Simulation summary

When the In(Hf) defect in HfO₂ (space group Pca2₁, no. 29) (charge 0, spin 1/2, about C1 symmetry, nucleus: Hf with 7 O at 2.09 to 2.24 Å, 3.54 Å from the atom with the most spin) is calculated with DD-PBE0 on HSE06 geometries (remark: a lower, rearranged state exists; the electron may be partly the host's own; the isotropic part lacks core polarization), the isotropic hyperfine coupling constant of ¹⁷⁷Hf is -11.8 MHz and the ¹⁷⁷Hf dipolar HFC A_dip (A∥ = A_iso + 2A_dip) is -0.37 MHz.